C$_4$H$_2$ClN$_3$O$_2$ (#33); r2SCAN+rVV10; enthalpy of formation: -0.04 eV/atom
Li6NBr3 (Ibca); DFT-r2SCAN; splitting of the top two valence bands: 0.00 eV
GdScBr$_6$ (#5); DFT-HSE06; theoretical band gap: 4.20 eV
KTaSi3O9 (P-6c2); DFT-r2SCAN; cell volume per atom: 14.0 Å³/atom
CaRh$_2$GaSi (#129); DFT-r2SCAN; small-sphere absorption in water over the 400–700 nm range: 21 μm²/μm³; small-sphere absorption in water over the 700–1350 nm range: 4.7 μm²/μm³
B2 ScAu; DFT-r2SCAN; density of states at the Fermi level: 0.59 per eV per atom
YCrTeO$_6$ (#163); r2SCAN+U; hole effective mass in the ab plane: 4.1 m0; m$_h$* (∥ c): 5.9 m0
Ca$_3$SbBr$_3$ (#221); DFT-HSE06; theoretical direct band gap: 2.45 eV; theoretical band gap with SOC: 2.27 eV; theoretical SOC-corrected minimum direct gap: 2.27 eV
SrCu2ZnGa (Imm2); DFT-r2SCAN; small-sphere absorption in water over the 400–700 nm range: 23 μm²/μm³; small-sphere absorption in water over the 700–1350 nm range: 3.7 μm²/μm³
CeCoOs (#74); DFT-r2SCAN; optical dielectric constant (real part, 633 nm): 0.51; imaginary part of the dielectric constant at a wavelength of 633 nm: 32
La$_2$MgPd$_4$Si$_3$ (#115); DFT-r2SCAN; La-site V$_{zz}$: -5.59 ×10²¹ V/m²; asymmetry parameter of the electric field gradient at La: 0.61; size of the La NMR quadrupolar coupling C$_Q$: 27.8 MHz; highest NQR transition frequency for La: 5.73 MHz; Mg-site V$_{zz}$: 1.35 ×10²¹ V/m²; asymmetry parameter of the electric field gradient at Mg: 0.00
AgMn$_2$InTe$_4$ (#121); r2SCAN+rVV10; slope of E$_g$ versus pressure: -17.5 meV/GPa; theoretical band gap volume deformation potential: 0.76 eV; d ln μ/d ln V of the magnetic moment μ: 0.22; bulk modulus (K): 43.2 GPa
MgRhPd2B (P4/mmm); DFT-r2SCAN; Pd-site V$_{zz}$: 4.09 ×10²¹ V/m²; asymmetry parameter of the electric field gradient at Pd: 0.47; size of the Pd NMR quadrupolar coupling C$_Q$: 65.2 MHz; highest NQR transition frequency for Pd: 18.8 MHz; B-site V$_{zz}$: -0.38 ×10²¹ V/m²; asymmetry parameter of the electric field gradient at B: 0.00
La$_2$PdAu$_2$ (#12); DFT-r2SCAN; density of states at the Fermi level: 0.56 per eV per atom
La6Os2PtBr3 (C2/m); r2SCAN+rVV10; unscreened Drude plasma frequency ħω_p: 2.56 eV; smallest principal value of unscreened ħω_p: 0.85 eV; lowest plasmon energy: 10.81 eV; solar absorptance of an opaque sample: 61 %; luminous transmittance of a 10 nm thick film: 44 %; spectral extent of optical hyperbolicity: 0.05 eV
BaMnSi$_3$O$_9$ (#188); r2SCAN+U; cell volume per atom: 12.9 Å³/atom